First-principles data

| crystal | symmetry | functional | mean distance d_avg of the 6 nearest atoms from the S site [Å] |
|---|---|---|---|
| LiNaBi2S4 | P2/m | GGA-PBEsol | 2.811 |
| Pb5SnS6 | C2/m | HSE | 2.971 |